Calculated properties

PdS2 on MoSe2
functional: r²SCAN+rVV10
E<sub>b</sub>: 16.6 meV Å⁻²
interlayer distance d: 3.29 angstrom
dipole-induced potential step at the interface: -0.0294 eV

PtTeS/MoS<sub>2</sub> van der Waals heterostructure
functional: r²SCAN+rVV10
E<sub>b</sub>: 16.2 meV Å⁻²
interlayer distance d: 3.38 angstrom
dipole-induced potential step at the interface: 0.0879 eV

MoS<sub>2</sub>/MoTe<sub>2</sub> van der Waals heterostructure
functional: r²SCAN+rVV10
E<sub>b</sub>: 17.5 meV Å⁻²
interlayer distance d: 3.63 angstrom
dipole-induced potential step at the interface: 0.105 eV

PtSSe/ZrS<sub>2</sub> van der Waals heterostructure
functional: r²SCAN+rVV10
E<sub>b</sub>: 14.6 meV Å⁻²
interlayer distance d: 3.37 angstrom
dipole-induced potential step at the interface: -0.111 eV

MoTeS/PdSe<sub>2</sub> van der Waals heterostructure
functional: r²SCAN+rVV10
E<sub>b</sub>: 16.3 meV Å⁻²
interlayer distance d: 3.21 angstrom
dipole-induced potential step at the interface: 0.101 eV

HfSe<sub>2</sub>/SiH van der Waals heterostructure
functional: r²SCAN+rVV10
E<sub>b</sub>: 8.68 meV Å⁻²
interlayer distance d: 2.73 angstrom
dipole-induced potential step at the interface: 0.0264 eV

WSeS/MoS<sub>2</sub> van der Waals heterostructure
functional: r²SCAN+rVV10
E<sub>b</sub>: 17.7 meV Å⁻²
interlayer distance d: 3.39 angstrom
dipole-induced potential step at the interface: -0.0195 eV

Bi2Te2Se on GeH
functional: r²SCAN+rVV10
E<sub>b</sub>: 8.76 meV Å⁻²
interlayer distance d: 2.82 angstrom
dipole-induced potential step at the interface: 0.000359 eV

MoSTe/GaS van der Waals heterostructure
functional: r²SCAN+rVV10
E<sub>b</sub>: 14.8 meV Å⁻²
interlayer distance d: 3.72 angstrom
dipole-induced potential step at the interface: 0.000254 eV

phosphorene/WSi<sub>2</sub>N<sub>4</sub> van der Waals heterostructure
functional: r²SCAN+rVV10
E<sub>b</sub>: 19.3 meV Å⁻²
interlayer distance d: 3.45 angstrom
dipole-induced potential step at the interface: 0.161 eV

BiClTe/PtSe<sub>2</sub> van der Waals heterostructure
functional: r²SCAN+rVV10
E<sub>b</sub>: 12.9 meV Å⁻²
interlayer distance d: 3.53 angstrom
dipole-induced potential step at the interface: -0.0906 eV

GaS on SnS2
functional: r²SCAN+rVV10
E<sub>b</sub>: 12.5 meV Å⁻²
interlayer distance d: 3.48 angstrom
dipole-induced potential step at the interface: -0.0173 eV

PbBi<sub>2</sub>Te<sub>4</sub>/antimonene van der Waals heterostructure
functional: r²SCAN+rVV10
remark: unreliable, as it has next to no gap
E<sub>b</sub>: 13.1 meV Å⁻²
interlayer distance d: 3.70 angstrom
dipole-induced potential step at the interface: 0.0656 eV

GaS/BiTeBr van der Waals heterostructure
functional: r²SCAN+rVV10
E<sub>b</sub>: 10.8 meV Å⁻²
interlayer distance d: 3.45 angstrom
dipole-induced potential step at the interface: -0.0202 eV

InSe/In2Se3-tet van der Waals heterostructure
functional: r²SCAN+rVV10
E<sub>b</sub>: 11.5 meV Å⁻²
interlayer distance d: 3.51 angstrom
dipole-induced potential step at the interface: 0.00946 eV

MoS<sub>2</sub>/MoTeSe van der Waals heterostructure
functional: r²SCAN+rVV10
E<sub>b</sub>: 17.6 meV Å⁻²
interlayer distance d: 3.42 angstrom
dipole-induced potential step at the interface: 0.0188 eV

PtS<sub>2</sub>/SiH van der Waals heterostructure
functional: r²SCAN+rVV10
E<sub>b</sub>: 8.75 meV Å⁻²
interlayer distance d: 2.73 angstrom
dipole-induced potential step at the interface: 0.0358 eV

TeO<sub>2</sub>/MoO<sub>3</sub> van der Waals heterostructure
functional: r²SCAN+rVV10
remark: unreliable, as it has next to no gap
E<sub>b</sub>: 11.5 meV Å⁻²
interlayer distance d: 2.64 angstrom

In2Se3-oct/CdPSe<sub>3</sub> van der Waals heterostructure
functional: r²SCAN+rVV10
E<sub>b</sub>: 12.3 meV Å⁻²
interlayer distance d: 3.53 angstrom
dipole-induced potential step at the interface: 0.0866 eV

ZrS3 on antimonene
functional: r²SCAN+rVV10
E<sub>b</sub>: 14.2 meV Å⁻²
interlayer distance d: 3.57 angstrom
dipole-induced potential step at the interface: 0.0732 eV

ZrSeS/Mo<sub>0.25</sub>W<sub>0.75</sub>S<sub>2</sub> van der Waals heterostructure
functional: r²SCAN+rVV10
E<sub>b</sub>: 15.8 meV Å⁻²
interlayer distance d: 3.32 angstrom
dipole-induced potential step at the interface: 0.0599 eV

BiTeBr on TeO2
functional: r²SCAN+rVV10
E<sub>b</sub>: 11.5 meV Å⁻²
interlayer distance d: 3.09 angstrom
dipole-induced potential step at the interface: -0.0110 eV

Mo<sub>0.75</sub>W<sub>0.25</sub>Se<sub>2</sub>/PtSeTe van der Waals heterostructure
functional: r²SCAN+rVV10
E<sub>b</sub>: 15.9 meV Å⁻²
interlayer distance d: 3.66 angstrom
dipole-induced potential step at the interface: 0.0922 eV

GaSe on GeH
functional: r²SCAN+rVV10
E<sub>b</sub>: 8.19 meV Å⁻²
interlayer distance d: 2.77 angstrom
dipole-induced potential step at the interface: -0.0178 eV

BiTeCl on GaS
functional: r²SCAN+rVV10
E<sub>b</sub>: 10.4 meV Å⁻²
interlayer distance d: 3.35 angstrom
dipole-induced potential step at the interface: 0.00953 eV

MgAl<sub>2</sub>S<sub>4</sub>/In2Se3-oct van der Waals heterostructure
functional: r²SCAN+rVV10
remark: unreliable, as it has next to no gap
E<sub>b</sub>: 12.2 meV Å⁻²
interlayer distance d: 3.57 angstrom
dipole-induced potential step at the interface: -0.484 eV

In2Se3-oct/HfNBr van der Waals heterostructure
functional: r²SCAN+rVV10
E<sub>b</sub>: 12.9 meV Å⁻²
interlayer distance d: 3.56 angstrom
dipole-induced potential step at the interface: 0.102 eV

WS<sub>2</sub>/PtSSe van der Waals heterostructure
functional: r²SCAN+rVV10
E<sub>b</sub>: 16.1 meV Å⁻²
interlayer distance d: 3.47 angstrom
dipole-induced potential step at the interface: -0.00501 eV

Mo<sub>0.5</sub>W<sub>0.5</sub>Se<sub>2</sub>/PtTe<sub>2</sub> van der Waals heterostructure
functional: r²SCAN+rVV10
E<sub>b</sub>: 15.8 meV Å⁻²
interlayer distance d: 3.65 angstrom
dipole-induced potential step at the interface: -0.0170 eV

WTeS/MoSeS van der Waals heterostructure
functional: r²SCAN+rVV10
E<sub>b</sub>: 17.7 meV Å⁻²
interlayer distance d: 3.34 angstrom
dipole-induced potential step at the interface: -0.0213 eV

HfS2 on SiH
functional: r²SCAN+rVV10
E<sub>b</sub>: 8.70 meV Å⁻²
interlayer distance d: 2.65 angstrom
dipole-induced potential step at the interface: 0.0229 eV

ZrS<sub>2</sub>/WS<sub>2</sub> van der Waals heterostructure
functional: r²SCAN+rVV10
E<sub>b</sub>: 15.7 meV Å⁻²
interlayer distance d: 3.38 angstrom
dipole-induced potential step at the interface: 0.0295 eV